Q: What does PBEsol give for rhombohedral LuNaO2 (R-3m, No. 166)?
A: The mean atomic volume is 13.0 Å^3/atom.

Q: What does r²SCAN give for neutral V_Cu (site 1 of 5) in hexagonal Cu15Ni (P-6m2, No. 187) (48-atom host supercell, Cu-rich regime)?
A: The E_form is 1.15 eV.

Task: estimate the HSE06 result for La5As4Bi (I4/mmm).
Answer: near-Fermi-level density of states (DOS, window half-width ≈ 0.2 eV) 0.048 states/eV per atom

Q: What does PBEsol give for Ta10IrPd (P-1)?
A: The aggregate compressional wave velocity VP is 4.436 km s⁻¹, the transverse wave speed cT in a polycrystalline solid is 2.190 km s⁻¹ and the Debye temperature from elastic constants is 284.5 K.

Task: estimate the HSE06 result for Li_Ag (4-fold site) in orthorhombic Al4ZnAg3Sr2 (C222, No. 21) (1 of 9 replaced).
Answer: near-Fermi-level density of states (DOS, window half-width ≈ 0.4 eV) 0.382 states/eV per atom

Q: What does r²SCAN give for the (0001) surface of rhombohedral PbCdO3 (R-3, No. 148) (10.0 Å thick film)?
A: The ionization energy is 6.64 eV.

Q: What does HSE06 give for trigonal Cd2Pb4Se5Te (P-3m1, No. 164)?
A: The computed bandgap is 0.76 eV.

Task: estimate the PBEsol result for orthorhombic Al3PtSr (Fmm2, No. 42).
Answer: incompressibility 81 GPa

Q: What does PBEsol give for orthorhombic Na2CsH2F (Immm, No. 71)?
A: The direction-averaged hole mass mh (harmonic mean) is 0.973 m_e, the polycrystalline shear modulus in the Voigt-Reuss-Hill approximation is 13.54 GPa, the E_Hill is 33.78 GPa, the Hill-averaged Poisson ratio is 0.247 and the aggregate compressional wave velocity VP is 3.654 km s⁻¹.

Task: estimate the r²SCAN result for tetragonal Ga4Zn3PtBa2 (P-4m2, No. 115).
Answer: near-Fermi-level density of states (DOS, window half-width ≈ 0.4 eV) 0.459 states/eV per atom

Q: What does r²SCAN give for a neutral V vacancy (8-fold site) in V4Mo3Fe (P4/mmm) (32-atom cell) (remark: doubtful)?
A: The near-Fermi-level density of states (DOS, window half-width ≈ 0.4 eV) is 0.774 states/eV per atom, the spin polarisation of the electronic states near the Fermi level is 10.60 %, the net spin magnetic moment per cell is 1.163 μB and the highest spin moment of any atom is 2.492 μB.

Task: estimate the PBEsol result for a neutral Ca vacancy (16-fold site) in Ca3Pt6B2Si (C2/m) (36-atom cell).
Answer: near-Fermi-level density of states (DOS, window half-width ≈ 0.4 eV) 0.327 states/eV per atom

Task: estimate the r²SCAN result for the (10-10) surface of trigonal Nb6CN2 (P-31m, No. 162) (9.2 Å thick film).
Answer: near-Fermi-level density of states (DOS, window half-width ≈ 0.2 eV) 0.637 states/eV per atom

Task: estimate the PBEsol result for Ti3CN2 (Cmcm).
Answer: Debye temperature from elastic constants 975.3 K

Q: What does r²SCAN give for rhombohedral ordered InP0.25As0.75 (R-3m, No. 166)?
A: The cell parameter a is 3.981 Å and the c-axis length is 39.15 Å.

In experiments on undoped ZrS (NaCl type, Fm-3m), the band gap is 0 eV (a metal, no gap).
Task: estimate the HISS+SOC result for Hf_Zr in tetragonal zirconium monosulfide (ZrS) (I4_1md, No. 109) (1 of 18 replaced).
Answer: computed max. energy gap near EF 0.374 eV and computed gap between the highest occupied and lowest unoccupied levels 0.374 eV